Computed values

Crystal; Space group; Method; Result
RbKCd2As2; P-3m1, trigonal; PBEsol; "modulus of rigidity (Hill average) 17.44 GPa; Hill-averaged Young's modulus 43.35 GPa; stiffness matrix element C11 81.98 GPa; stiffness matrix element C12 35.65 GPa; stiffness matrix element C13 8.98 GPa; stiffness matrix element C33 28.25 GPa"
Y3Pd2Al7; R-3m, rhombohedral; PET-MAD-S 1.6 (machine-learned potential); "modulus of rigidity (Hill average) 61.38 GPa; Hill-averaged Young's modulus 148.8 GPa; stiffness matrix element C11 160.1 GPa; stiffness matrix element C12 36.34 GPa; stiffness matrix element C13 51.84 GPa; stiffness matrix element C33 176.6 GPa"
TaFe2Pt; I-4m2, tetragonal; EAM (force field); "modulus of rigidity (Hill average) 47.89 GPa; Hill-averaged Young's modulus 133.9 GPa; stiffness matrix element C11 249.0 GPa; stiffness matrix element C12 228.4 GPa; stiffness matrix element C13 198.8 GPa; stiffness matrix element C33 232.4 GPa"
zinc-blende BeSe; F-43m; PBEsol; "modulus of rigidity (Hill average) 53.68 GPa; Hill-averaged Young's modulus 131.4 GPa; stiffness matrix element C11 130.9 GPa; stiffness matrix element C12 53.74 GPa; stiffness matrix element C44 66.95 GPa; VRH Poisson's ratio 0.224"
NbPtAg3Pd; Pm; PET-MAD-S 1.6 (machine-learned potential); "modulus of rigidity (Hill average) 38.36 GPa; Hill-averaged Young's modulus 104.9 GPa; ΔH_mix relative to NbPtPd4 (Cmmm) and NbPtAg4 (Cmmm) -6.574 meV atom⁻¹; VRH Poisson's ratio 0.367; isotropic aggregate VP 3.903 km s⁻¹; transverse sound velocity vt of the polycrystalline aggregate 1.791 km s⁻¹"
Fe4CoGa; Cm, monoclinic; MACE-MPA-0 (machine-learned potential); "modulus of rigidity (Hill average) 80.51 GPa; Hill-averaged Young's modulus 211.0 GPa; highest zone-center phonon frequency of the computed cell 280.4 cm-1; VRH Poisson's ratio 0.310; isotropic aggregate VP 6.019 km s⁻¹; transverse sound velocity vt of the polycrystalline aggregate 3.157 km s⁻¹"
AgIrAu10; P-1, triclinic; SevenNet-0 (machine-learned potential); "modulus of rigidity (Hill average) 13.95 GPa; Hill-averaged Young's modulus 40.43 GPa; highest zone-center phonon frequency of the computed cell 141.7 cm-1; ΔH_mix relative to IrAu5 (C2/m) and AgAu5 (C2/m) 14.41 meV atom⁻¹; VRH Poisson's ratio 0.449; isotropic aggregate VP 2.921 km s⁻¹"
TlAlPo2; I4/mcm, tetragonal; vdW-DF-cx; "modulus of rigidity (Hill average) 15.64 GPa; Hill-averaged Young's modulus 39.52 GPa; stiffness matrix element C11 39.71 GPa; stiffness matrix element C12 19.75 GPa; stiffness matrix element C13 18.10 GPa; stiffness matrix element C33 62.87 GPa"
InGaP2; Cmmm, orthorhombic; HSE06; "modulus of rigidity (Hill average) 33.55 GPa; Hill-averaged Young's modulus 86.95 GPa; VRH Poisson's ratio 0.296; calculated Vickers hardness (empirical relation) 5.066 GPa; isotropic aggregate VP 5.224 km s⁻¹; transverse sound velocity vt of the polycrystalline aggregate 2.813 km s⁻¹"
NaAgGaBO4; I-4; PBEsol; "modulus of rigidity (Hill average) 47.05 GPa; Hill-averaged Young's modulus 125.7 GPa; stiffness matrix element C11 208.4 GPa; stiffness matrix element C12 92.24 GPa; stiffness matrix element C13 108.5 GPa; stiffness matrix element C33 135.2 GPa"
Mg4Pd6SnPb; C2/m, monoclinic; PET-OMAD-S (machine-learned potential); "modulus of rigidity (Hill average) 30.07 GPa; Hill-averaged Young's modulus 82.41 GPa; highest zone-center phonon frequency of the computed cell 273.2 cm-1; ΔH_mix relative to Mg2Pd3Sn (P-3m1) and Mg2Pd3Pb (P-3m1) 0.056 meV atom⁻¹; VRH Poisson's ratio 0.370; isotropic aggregate VP 4.044 km s⁻¹"
SrMnNiGe2; I-4m2, tetragonal; PET-OMat-S (machine-learned potential); "modulus of rigidity (Hill average) 48.62 GPa; Hill-averaged Young's modulus 113.7 GPa; stiffness matrix element C11 143.5 GPa; stiffness matrix element C12 14.40 GPa; stiffness matrix element C13 33.78 GPa; stiffness matrix element C33 76.63 GPa"